First-principles data

Task: estimate the DD-r2SCANH with spin-orbit coupling result for TiZr2GeO8 [I-42m].
Answer: bandgap difference (lowest direct − fundamental, DD-r2SCANH) 0.00 eV